First-principles data

According to DFT (PBEsol), tetragonal Ni3Co2Fe3 (110) (P4mm, No. 99) (film thickness 3.4 Å) has a nearest-neighbor distance averaged over all atoms of 2.361 Å, a geometric slab thickness excluding atomic radii of 1.865 Å and a minimum distance between any two atoms of 2.288 Å.

At the r2SCAN meta-GGA level, monoclinic Al3Y2Si2 (100) (C2/m, No. 12) (film thickness 5.0 Å) shows a nearest-neighbor distance averaged over all atoms of 2.658 Å, a geometric slab thickness excluding atomic radii of 3.439 Å and a minimum distance between any two atoms of 2.416 Å.

At the r2SCAN meta-GGA level, orthorhombic GaLa2Te (001) (Cmcm, No. 63) (film thickness 13.1 Å) shows a nearest-neighbor distance averaged over all atoms of 3.059 Å, a geometric slab thickness excluding atomic radii of 11.47 Å and a minimum distance between any two atoms of 2.664 Å.

At the r2SCAN meta-GGA level, monoclinic GaSc5N6 (010) (C2/m, No. 12) (film thickness 4.7 Å) shows a nearest-neighbor distance averaged over all atoms of 2.160 Å, a geometric slab thickness excluding atomic radii of 3.002 Å and a minimum distance between any two atoms of 2.146 Å.

According to r2SCAN meta-GGA, rhombohedral Al2Ag4Mg (0001) (R-3m, No. 166) (film thickness 13.9 Å) has a nearest-neighbor distance averaged over all atoms of 2.634 Å, a geometric slab thickness excluding atomic radii of 12.19 Å and a minimum distance between any two atoms of 2.624 Å.

At the r2SCAN meta-GGA level, the (110) surface of V2Ir3Zn (P4/mmm) (7.9 Å film) shows a nearest-neighbor distance averaged over all atoms of 2.523 Å, a geometric slab thickness excluding atomic radii of 6.417 Å and a minimum distance between any two atoms of 2.439 Å.

According to r2SCAN meta-GGA, tetragonal GaPdY2 (110) (P4/mmm, No. 123) (film thickness 7.4 Å) has a nearest-neighbor distance averaged over all atoms of 2.981 Å, a geometric slab thickness excluding atomic radii of 5.185 Å and a minimum distance between any two atoms of 2.811 Å.

According to r2SCAN meta-GGA, tetragonal Ga4Ba (100) (I4/mmm, No. 139) (film thickness 9.1 Å) has a nearest-neighbor distance averaged over all atoms of 2.806 Å, a geometric slab thickness excluding atomic radii of 7.201 Å and a minimum distance between any two atoms of 2.617 Å.